Calculated properties

| Compound | Space group | Case | Theory | V/N [Å³/atom] |
|---|---|---|---|---|
| LiAlSi2N4 | Pc | - | HSE06 | 9.7 |
| HfSe4Sr2 | Pbam, no. 55 | - | r2SCAN+rVV10 | 27.9 |
| RaCu2ThS4 | P21 | - | r²SCAN | 23.4 |
| B8EuF32Mg3 | P-1, no. 2 | - | r2SCAN+rVV10 | 11.3 |
| Cs8Fe8SnSi15O48 | P1 | - | r2SCAN+U | 16.8 |
| Lu7Pd6 | Pmm2, no. 25 | - | r2SCAN+rVV10 | 20.7 |
| BeC2N4Zn | I212121, no. 24 | - | r²SCAN | 11.2 |
| LiLu15O40Ti7W | P1, no. 1 | - | r²SCAN | 13.9 |
| Mg4S5Zn | I4/m, no. 87 | - | r²SCAN | 17.3 |
| Na2Ti4O9 | P-1 | - | r2SCAN+rVV10 | 11.6 |
| AlLa2O6Sc | P21/c, no. 14 | - | r²SCAN | 12.1 |
| CuLiO2 | C2/c, no. 15 | - | r2SCAN+U | 9.1 |
| InSSi4 | R-3m, no. 166 | - | optB86b-vdW | 22.4 |
| Ag6O48Sc5Se12Tl | C2/m, no. 12 | - | r²SCAN | 14.8 |
| GaNi16Si31 | I-43m, no. 217 | - | r²SCAN | 13.0 |
| O4S2Zr3 | I4/mmm, no. 139 | - | HSE06 | 12.7 |
| Cu2SiSe3 | Cc | - | HSE06 | 21.1 |
| Al4RhSr | Cmcm, no. 63 | - | r²SCAN | 19.6 |
| C2LiS2TaTiZr | R3m, no. 160 | - | r²SCAN | 13.6 |
| Mn7Pt24Th | Pm-3m, no. 221 | - | r²SCAN | 15.5 |
| C32Ca6F7 | R3, no. 146 | - | r²SCAN | 12.0 |
| Co4FeNi5 | Cmmm, no. 65 | - | r²SCAN | 10.8 |
| Bi3O5Rb | Pc, no. 7 | - | GGA-PBEsol | 18.9 |
| Cu3O4 | Cmmm | - | r2SCAN+U+rVV10 | 11.9 |
| CoLa2 | I4/mcm, no. 140 | - | r²SCAN | 28.0 |
| As4SiSnZn2 | I-4, no. 82 | - | r²SCAN | 23.3 |
| Ir5NbSn2 | Cmmm, no. 65 | non-spin-polarized | r²SCAN | 18.9 |
| Cs2GeTeSe2 | C2/m | - | r2SCAN+rVV10 | 39.1 |
| Co4CsO8 | P63/mmc, no. 194 | - | r²SCAN | 14.8 |
| AlB2Rh2 | Cmmm, no. 65 | - | r²SCAN | 10.6 |
| BNb | Cmcm, no. 63 | - | r²SCAN | 11.5 |
| KGd3S4F2 | P-3m1 | - | r2SCAN+rVV10 | 22.4 |